Computed values

| Compound | System | Functional | Remark | Result |
|---|---|---|---|---|
| bilayer of GaSe-type Ga2SeTe (Se-Ga-Ga-Te from the bottom) on SnSe2 sliding from AbC AbbA to AbC BccB stacking | stacking notation starts at the bottom, capitals mark anions, common in-plane lattice imposed on the layers | r2SCAN+rVV10 | not checked against measurements | interlayer binding energy (in AbC AbbA stacking) 15.46 meV/Å²; sliding barrier out of AbC AbbA stacking 19.59 meV per unit cell; sliding barrier per area out of AbC AbbA stacking 1.514 meV/Å²; activation energy for interlayer sliding from AbC BccB stacking 15.39 meV per unit cell |
| 4-layer GaS stack with AbbA BaaB AccA CaaC stacking | bottom-up stacking notation, uppercase anions | optB86b-vdW | not checked against measurements; this method probably binds layers somewhat too strongly | areal binding energy per interlayer interface 19.19 meV/Å² |
| 6-layer WSe₂ slab in AbA CaC AbA BcB AbA BcB registry | bottom-up stacking notation, uppercase anions | rev-vdW-DF2 | not checked against measurements; sensitive to the choice of valence shells | areal binding energy per interlayer interface 22.49 meV/Å² |
| a stack of MoS2, MoS2 and WS2 (bottom to top) in AbA BcB CaC stacking | sites lettered from the bottom, anions in capitals, strained to a common lattice | optB86b-vdW | not checked against measurements; this method probably binds layers somewhat too strongly | areal binding energy per interlayer interface 25.13 meV/Å² |
| a 4-layer stack of MoSe2 in AbA CaC AbA BaB stacking | sites lettered from the bottom, anions in capitals | optB86b-vdW | not checked against measurements; sensitive to the choice of valence shells | areal binding energy per interlayer interface 25.09 meV/Å² |
| a bilayer of GaSe-type GaInS2 (S-Ga-In-S from the bottom) on PtSe2 sliding from AbC AbbA to AbC BccB stacking | sites lettered from the bottom, anions in capitals, strained to a common lattice | LDA | not checked against measurements; the LDA lacks long-range dispersion | interlayer binding energy (in AbC AbbA stacking) 11.58 meV/Å² |
| AlTe/α-In₂Se₃ heterostructure (GaSe-type monolayer on polar monolayer) | 1×1 over 1×1 cells, polar monolayer strained to match, polarization oriented toward GaSe-type AlTe on the side with the fourfold-coordinated metal | rev-vdW-DF2 | not checked against measurements; sensitive to the choice of valence shells | interlayer adhesion energy 16.49 meV/Å²; interlayer spacing d (between the facing atomic planes) 3.160 Å |
| 4L GaSe (AbbA/BccB/CbbC/BaaB) | bottom-up stacking notation, uppercase anions | r2SCAN+rVV10 | not checked against measurements | areal binding energy per interlayer interface 15.02 meV/Å²; electrostatic potential jump from the vacuum below to the vacuum above -34.8 mV; 2D polarization Pz (+z upward, normal to the layers) -0.308 pC/m |
| a bilayer of GaSe-type GaInTe2 (Te-Ga-In-Te from the bottom) on GaSe-type GaInTe2 (Te-In-Ga-Te from the bottom) sliding from AbbA BaaB to AbbA CbbC stacking | sites lettered from the bottom, anions in capitals | LDA | not checked against measurements; the LDA lacks long-range dispersion | interlayer binding energy (in AbbA CbbC stacking) 11.19 meV/Å² |
| an antiparallel bilayer of GaSe-type InS on SnSe2 sliding from AbC AccA to AbC BaaB stacking | sites lettered from the bottom, anions in capitals, strained to a common lattice | optB86b-vdW | not checked against measurements; sensitive to the choice of valence shells | interlayer binding energy (in AbC AccA stacking) 19.30 meV/Å²; ΔEs per unit cell, starting from AbC AccA stacking 18.81 meV per unit cell; sliding barrier per area out of AbC AccA stacking 1.466 meV/Å²; sliding energy barrier per cell from AbC BaaB stacking 15.29 meV per unit cell; peak interlayer shear stress out of AbC AccA stacking 306 MPa |
| antiparallel bilayer of GaSe-type AlS on PtS2 sliding from AbC AccA to AbC BaaB stacking | stacking notation starts at the bottom, capitals mark anions, common in-plane lattice imposed on the layers | LDA | not checked against measurements; the LDA lacks long-range dispersion | interlayer binding energy (in AbC AccA stacking) 10.40 meV/Å² |
| HfSSe (Se-Hf-S from the bottom) on HfS₂ bilayer sliding from AbC AcB to AbC BaC stacking | stacking notation starts at the bottom, capitals mark anions, common in-plane lattice imposed on the layers | rev-vdW-DF2 | not checked against measurements; sensitive to the choice of valence shells | areal interlayer binding energy of the AbC AcB stacked bilayer 18.28 meV/Å²; energy barrier to interlayer sliding away from AbC AcB stacking 13.80 meV per unit cell; sliding barrier per unit area out of AbC AcB stacking 1.200 meV/Å²; energy barrier to interlayer sliding away from AbC BaC stacking 10.52 meV per unit cell; ideal interlayer shear strength for sliding from AbC AcB stacking 273 MPa |
| 2D heterojunction of monolayer ZrSe₂ and polar α-In₂Se₃-structured monolayer Al₂Se₃ | (1×1)/(1×1) heterostructure, polar layer lattice-matched by strain and polarized away from the ZrSe₂ on its six-coordinate side | rev-vdW-DF2 | not checked against measurements; sensitive to the choice of valence shells | interlayer adhesion energy 19.40 meV/Å²; interlayer spacing d (between the facing atomic planes) 3.040 Å |
| 3-layer MoS₂ with AbA BcB CaC stacking | bottom-up stacking notation, uppercase anions | optB86b-vdW | not checked against measurements; this method probably binds layers somewhat too strongly | areal binding energy per interlayer interface 25.18 meV/Å² |
| monolayer PtS2 on a polar monolayer of CuGaP2Se6 | √3×√3 on 1×1 cells, rotated by 30°, the polar layer strained to fit, the polar layer's dipole away from PtS2, which lies on its side without the Cu | r2SCAN+rVV10 | not checked against measurements; the polarity is only the starting one, as the polar layer doesn't keep both | interlayer adhesion energy 19.31 meV/Å²; interlayer spacing d (between the facing atomic planes) 3.090 Å; electrostatic potential difference (top vacuum minus bottom vacuum) -0.403 V; interlayer electron transfer (polar layer → PtS₂) 12.04 ×10¹² cm⁻² |